Formula & Symmetry & Functional & Remark & Hole Fermi surface complexity factor (HSE06) & Smallest eigenvalue of the HSE06 hole effective mass tensor [mₑ] & Largest principal hole effective mass (HSE06) [mₑ] & Minimum vertical separation between the two highest valence bands near the VBM (HSE06) [eV] & Assured N_v*K* for holes (HSE06) & Assured hole density-of-states effective mass (HSE06) [mₑ] \\
\hline
chalcopyrite CdGeP2 & I-42d & HSE06 hybrid DFT & - & 1.0 & 0.22 & 0.45 & 0.14 & 1.0 & 0.34 \\
wurtz-stannite Cu2MgSiS4 & - & HSE06 hybrid DFT & - & 1.3 & 0.53 & 2.82 & 0.14 & 1.3 & 1.31 \\
orthorhombic Sc2TeSe2 & Immm & HSE06 hybrid DFT & - & 1.1 & 0.16 & 0.51 & 0.20 & 1.1 & 0.30 \\
Cu2GaAlS4 & I-4 & HSE06 hybrid DFT & - & 1.0 & 0.90 & 1.31 & 0.07 & 1.0 & 1.11 \\
tetragonal AgCuZnSnSe4 & I-4 & HSE06 hybrid DFT & - & 1.0 & 0.68 & 0.77 & 0.03 & 1.0 & 0.76 \\
orthorhombic CuHg2AlTe4 & Pmn2_1 & HSE06 hybrid DFT & - & 0.9 & 0.24 & 0.87 & 0.04 & 0.9 & 0.38 \\
monoclinic In2SiTe6 & C2/c & HSE06 hybrid DFT & - & 2.7 & 0.96 & 3.27 & 0.08 & 2.6 & 2.43 \\
CdAu2GeTe2Se2 & C2 & HSE06 hybrid DFT & - & 1.4 & 0.52 & 1.29 & 0.10 & 1.1 & 0.81 \\
Cu2MgSnSe4 & I-4 & HSE06 hybrid DFT & - & 1.8 & 0.79 & 0.79 & 0.00 & 1.8 & 1.16 \\
tetragonal LaCuOTe & P4/nmm & HSE06 hybrid DFT & - & 1.2 & 0.35 & 1.99 & 0.31 & 1.2 & 0.54 \\
stannite Cu2ZnGeS4 & - & HSE06 hybrid DFT & - & 1.8 & 0.81 & 0.83 & 0.02 & 1.8 & 1.21 \\
tetragonal CuIn3P2Te2 & P-4m2 & HSE06 hybrid DFT & - & 0.8 & 0.27 & 0.81 & 0.16 & 0.8 & 0.31 \\
rhombohedral ordered GeTe0.5Se0.5 & R-3m & HSE06 hybrid DFT & - & 5.1 & 0.04 & 0.05 & 1.32 & 1.5 & 0.06 \\
orthorhombic Sr2CdSbP & Cmc2_1 & HSE06 hybrid DFT & - & 1.4 & 0.22 & 1.55 & 0.18 & 1.4 & 0.61 \\
BaLaCuSe3 & Pnma & HSE06 hybrid DFT & - & 1.0 & 0.89 & 1.32 & 0.03 & 1.0 & 1.09 \\
BeGeP2 & I-42d & HSE06 hybrid DFT & - & 1.7 & 0.42 & 0.47 & 0.02 & 1.7 & 0.62 \\
PbErCuSe3 & Pnma & HSE06 hybrid DFT & without spin-orbit coupling & 2.9 & 0.59 & 1.69 & 0.00 & 2.9 & 2.00 \\
tetragonal BaS3 & P-42_1m & HSE06 hybrid DFT & - & 0.9 & 1.37 & 1.80 & 0.04 & 0.9 & 1.54 \\
wurtzite-stannite Cu2CdSiS4 & - & HSE06 hybrid DFT & - & 1.2 & 0.53 & 2.21 & 0.09 & 1.2 & 1.18 \\
tetragonal ordered Mg0.6Zn0.4Te & I-4m2 & HSE06 hybrid DFT & - & 1.0 & 0.75 & 1.36 & 0.03 & 1.0 & 0.90 \\
tetragonal AgZn2GaSe4 & I-42m & HSE06 hybrid DFT & - & 1.1 & 0.66 & 0.80 & 0.00 & 1.1 & 0.79 \\
chalcopyrite BeSnAs2 & - & HSE06 hybrid DFT & - & 0.9 & 0.30 & 0.39 & 0.07 & 0.9 & 0.29 \\
monoclinic GaAl2As3 & Cc & HSE06 hybrid DFT & - & 1.6 & 0.46 & 0.54 & 0.01 & 1.6 & 0.68 \\
tetragonal AgCuHgSiS4 & I-4 & HSE06 hybrid DFT & - & 1.6 & 1.09 & 1.24 & 0.03 & 1.3 & 1.34 \\